[DD-RSH-CAM] corundum (aluminum oxide), arsenic atom occupying an oxygen lattice site (remark: the host's gap may be too wide; this method missed its lab check): (5+/4+) thermodynamic transition level above the valence band edge = 3.42 eV, (5+/4+) thermodynamic transition level below the conduction band edge = 6.57 eV, (4+/3+) thermodynamic transition level above the valence band edge = 4.25 eV, (4+/3+) thermodynamic transition level below the conduction band edge = 5.74 eV
[r2SCAN meta-GGA] a Ga vacancy near the interface of pseudomorphic Al0.25Ga0.75N on GaN(0001), 4.2 Å into the Al0.25Ga0.75N from interface 1, the Ga face, (0001), of GaN against Al0.25Ga0.75N, at a site bonded to 4 N, Fermi level at the VBM of GaN, against α-Ga (remark: one site in one model; not checked against measurements): formation energy for a defect charge of 0 = 7.44 eV, formation energy for a defect charge of -1 = 8.38 eV, formation energy for a defect charge of -2 = 9.69 eV, formation energy for a defect charge of -3 = 11.38 eV
[transition-state theory on HSE06-D3(BJ) on r2SCAN+rVV10 geometries] one Se atom on suspended monolayer hexagonal BN with a 21.8° tilt boundary composed of pentagon and heptagon rings that has N–N bonds, the defect, once relaxed, is different on its two sides, one of which is termed upper (remark: not checked against measurements; bonds of the sheet break open; the atom probably desorbs more easily than it passes; rough, by a factor of ten or more; no tunnelling): log10 of the rate of crossing the barrier through the sheet in s⁻¹, from where it lands from above, 25 °C = -59.5, log10 of the rate of crossing the barrier through the sheet in s⁻¹, from where it lands from above, 400 °C = -19.4
[ωB97M-V/C-PCM//B3LYP-D4] Si-N cleavage reaction in the SiN_x wet etch by aqueous HF (model cluster Si(NH2)3-NH2), A-type (associative) path, +1 explicit H2O, 1 M etchant (remark: this method missed its lab check): Gibbs free energy of the reactant complex relative to the separated reactants at 25 °C = 7.0 kJ mol⁻¹, free energy of the Si–F bond-forming transition state TS1 relative to the isolated reactants at 25 °C = 22.2 kJ mol⁻¹, ΔG(INT1, adduct) at 25 °C relative to separated reactants = -43.1 kJ mol⁻¹, ΔG(IM2) relative to isolated reactants (adduct, T = 25 °C) = -42.9 kJ mol⁻¹, free energy of the second transition state (Si–N bond breaking) relative to the isolated reactants at 25 °C = -29.9 kJ mol⁻¹, product-complex free energy at 25 °C, referenced to the free reactants = -91.6 kJ mol⁻¹
[BEEF-vdW on rescaled rev-vdW-DF2 geometries] Mg in place of one Ni atom 5.0 Å below the Ni/Si-terminated NiSi(010) surface, axes b < a < c (remark: the same calculation in rev-vdW-DF2 missed its lab check on pure metals): formation energy of substitutional Mg on the Ni site, referenced to solid Mg and ferromagnetic solid Ni = 2.45 eV
[RPBE on rescaled r2SCAN geometries] Ti2AlN (P63/mmc), Cl trapped at a vacancy of Ti (remark: not checked against measurements): log₁₀ c_v for 50% Cl trapping at 100 °C (c_v in vacancies per host atom) = -33.7, log₁₀ c_v for 50% Cl trapping at 400 °C (c_v in vacancies per host atom) = -19.2, log₁₀ c_v for 50% Cl trapping at 800 °C (c_v in vacancies per host atom) = -12.5
[HSE06 ΔSCF on r2SCAN+rVV10 geometries] OH-terminated m-HfO2(-111) (terminal OH: 2.3 nm⁻², bridging OH: 2.3 nm⁻²), surface O atom (bonded to 3 Hf, and to Si of the adsorbate; 0.9 Å below the adsorbate-free surface's top heavy atom) beside intact adsorbed SiBr4, at a coverage of 0.76/nm² (remark: its lab check passed, but had no case like this; partly dissociated, with a bond stretched by over 18%; at best metastable, as a reacted form is lower): E_B(O 1s) (adsorbate-free surface E_vac = 0, calibrated to one experimental line) = 536.00 eV, XPS chemical shift of O 1s from the substrate component = 0.81 eV
[r2SCAN+rVV10] initially bare rutile TiO2(110), after replacing 0.9 O per nm² by S, cell area 1.15 nm² (remark: sensitive to the slab's thickness): broken backbonds per supercell = 0
[r2SCAN meta-GGA] Zr at the [1-210](20-21) STGB in hcp Ru (tilt axis [1-210], boundary plane (20-21)), 1 solute atom per 0.72 nm² (remark: only its sign was checked against measurements; the host has moments that may be an artifact): Rice-Wang change in work of separation per solute atom, solute at its most stable site on either fracture surface (negative if embrittling) = -0.70 eV, change in the Griffith work of interfacial separation due to the solute (most stable site on either fracture surface) = -0.16 J m-2
[r2SCAN meta-GGA] monoclinic ZrO2 (P21/c), Au on Zr's site, charge -3 (remark: such values missed their lab check, which had only other elements): initial-state Zr 3d core-level shift ΔE_B with respect to the perfect crystal for the atom at 3.0 Å from the defect centre = -0.53 eV, initial-state Zr 3d core-level shift ΔE_B with respect to the perfect crystal for the atom at 3.5 Å from the defect centre = -0.56 eV, initial-state Zr 3d core-level shift ΔE_B with respect to the perfect crystal for the atom at 3.6 Å from the defect centre = -0.40 eV, Zr 3d binding energy shift from the defect-free crystal in the initial-state approximation, for one atom 3.7 Å from the defect centre (lower value of 2 site types at this distance) = -0.79 eV, Zr 3d BE shift vs. defect-free bulk in the initial-state approximation (single atom 3.7 Å from the defect centre, higher-valued of 2 environments at this distance) = -0.62 eV, initial-state Zr 3d core-level shift ΔE_B with respect to the perfect crystal for the atom at 3.8 Å from the defect centre = -0.58 eV
[G0W0@ωB97X-D3(BJ)//ωB97X-D3(BJ)] gaseous BMe2(StBu), name: (tert-butanethiolato)dimethylborane: vertical ionization energy from occupied level 1 (counted from the HOMO, degenerate levels as one) = 9.4 eV, vertical ionization energy from occupied level 2 (counted from the HOMO, degenerate levels as one) = 10.2 eV, vertical ionization energy from occupied level 3 (counted from the HOMO, degenerate levels as one) = 10.9 eV, vertical ionization energy from occupied level 4 (counted from the HOMO, degenerate levels as one) = 11.9 eV, vertical ionization energy from occupied level 5 (counted from the HOMO, degenerate levels as one) = 12.3 eV, vertical ionization energy from occupied level 6 (counted from the HOMO, degenerate levels as one) = 13.2 eV
[ωB97X-D3(BJ)] transition state of the gas-phase protolysis SiH2(N(CH3)2)(OCH3) + CH3OH → SiH(N(CH3)2)(OCH3)2 + H2, reaction path with spin multiplicity 1: magnitude of ν_imag = 1161 cm-1, length of the additional Si-H bond between the two reactants = 1.89 Å, order of the additional silicon-hydrogen bond between the two reacting species from Mayer analysis = 0.15, Σq_Hirshfeld (atoms of reactant 1) = -0.10 e
[rev-vdW-DF2//r2SCAN+rVV10] wurtzite ZnO(0001), fluorinated, bridging F at 5.6 nm⁻², etch step *ZnF + *O + HF(g) + H2O(g) → *ZnF-F + *O-H + H2O(g), where F is shared with Zn and Zn (HF splitting its H-F bond over ZnF and O, with H2O as the proton's relay), O–Zn = 1.94/2.01/2.04/2.05 Å for one O of the site before the step, 1.08 nm² supercell (remark: not checked against measurements; a barrierless path may exist; a higher saddle may lie on the way; the barrier may be largely the molecule's release from another site; the polar slab has an unscreened field; the saddle covers only a later part of the step): E(TS) − E(adsorbed reactants) = 1.09 eV, barrier height relative to the separated reactants = -0.85 eV, overall activation energy (maximum energy rise from any state to any later state, desorption included) = 1.26 eV
[HSE06 hybrid DFT] rutile germania (P42/mnm), aluminum–aluminum defect pair (Al_Ge–Al_Ge), charge -1, spin 1/2, about Cs symmetry, nucleus: O with 2 Ge at 1.85 to 1.88 Å and 1 Al at 1.88 Å, 2.65 Å from the atom with the most spin, mean of 2 alike: oxygen-17 hyperfine interaction tensor eigenvalue closest to zero = 1.27 MHz, ¹⁷O A-tensor eigenvalue of intermediate magnitude = 1.35 MHz, principal component of A(¹⁷O) with the largest absolute value = -11.9 MHz, core spin-polarisation contribution to A_iso(¹⁷O) = 3.42 MHz
[r2SCAN meta-GGA] ruthenium aluminide (Pm-3m), cadmium diffusion via vacancies, replacing ruthenium, with a ruthenium-site vacancy as its partner (remark: this method missed its lab check; an upper bound): extrinsic diffusion activation energy (fixed vacancy concentration) = 2.11 eV
[rev-vdW-DF2] the reaction COH* → CO* + H* on Rh(100) (remark: this method missed its lab check): activation barrier relative to the adsorbed reactant = 0.95 eV
[r2SCAN+rVV10] V_O carrying 2 extra H atoms near the amorphous HfO2/single-layer WS2 interface, d_int = 1.1 Å (in a-HfO2, from interface #1) (remark: one site in one model; one charge is only metastable; the same calculation in HSE06 missed its lab check): CTL (+2/+1) referenced to the VBM of single-layer WS2 = 3.19 eV, CTL (+2/0) referenced to the VBM of single-layer WS2 = 2.08 eV
[r2SCAN meta-GGA] AlN (P63mc), Y on Al's site at the threading screw (c-type) dislocation, Burgers vector [0001], line along [0001], lowest core structure found, one defect per 10.0 Å of line (remark: this method missed its lab check in Si): E_b to the dislocation (E_b > 0 attractive), E_F − E_VBM = 1.18 eV = 4.11 eV, E_b to the dislocation (E_b > 0 attractive), E_F − E_VBM = 3.33 eV = 4.58 eV
[optB88-vdW//rev-vdW-DF2] H-elimination step cyclo[CH2CH2CH2CH2CHCH]* → cyclo[CH2CH2CH2CHCHCH]* + H* on an Ir(100) slab (remark: not checked against measurements): reaction energy at infinite separation of the adsorbed species = -0.53 eV
[r2SCAN meta-GGA] amorphous In-Ga-Zn-O (In:Ga:Zn = 2:1:3), Zn atom (neighbours O at 1.98, 2.00, 2.17 and 2.18 Å; H at 1.67 Å; nearest metal Zn at 2.64 Å; 1.67 Å from the defect) at an O vacancy with one H 2.6 Å away (charge -1; as H on metal; the missing O was bonded to 3 In and 1 Zn; the metals nearest to the vacant site are In at 1.8 Å, Zn at 2.3 Å, In at 2.3 Å, In at 2.6 Å and Zn at 2.8 Å) (remark: such values missed their lab check; a learned potential made the glass; it may ionize in a larger cell; metals trap two of the electrons, and in HSE06 such forms are almost never as stable as charge +1): C_Q (e²qQ/h) of ⁶⁷Zn = 11.6 MHz, electric field gradient asymmetry parameter = 0.30
[HSE06 hybrid DFT] oxygen-vacancy–nitrogen complex near the interface of an amorphous HfO2 film on amorphous InGaZn4O7, d_int = 1.8 Å (in a-InGaZn4O7, from interface #1) (remark: one site in one model; the defect moves or rebonds away from this site): total spin magnetisation in charge state +5 = 0.00 Bohr magnetons, shortest interatomic distance from the N atom to a bonded neighbour, O, charge state +5 = 1.212 Å, atomic charge of N in the intrinsic atomic orbital basis, charge state +5 = 0.35 e
[r2SCAN+rVV10] hydroxylated MgO(111) surface (13.1 bridging OH per nm²) after substitution of 9.8 OH per nm² with F, removal of one surface atom as MgF2(g), cell area 0.92 nm² (remark: not checked against measurements; an upper bound): minimum removal energy over the sites sampled, any ligands coming from the surface = 7.05 eV
[ωB97M-V//ωB97X-D3(BJ)] the gas-phase dissociation Cr(CO)5(PF3)⁺ → Cr(CO)4(PF3)⁺ + CO (remark: not checked against measurements; far from the other functionals; the double hybrid and the other functionals disagree; a ground state's spin is unsure): reaction energy for dissociation at 0 K = 1.40 eV
[r2SCAN meta-GGA] an extra Br atom in amorphous MoN, in one cell, at the most stable site, with nearby atoms Mo 2.49, Mo 2.54, Mo 2.57, N 2.64, Mo 2.81, N 2.83, N 2.83, N 2.86 Å away, without zero-point energy (remark: not checked against measurements; the glass itself settled at a site, which makes this unsure; a most stable site has a host atom moved to another place, and a lower one may have been missed; a learned potential made the glass): absorption energy per atom at the most stable site relative to Br2 gas = 0.19 eV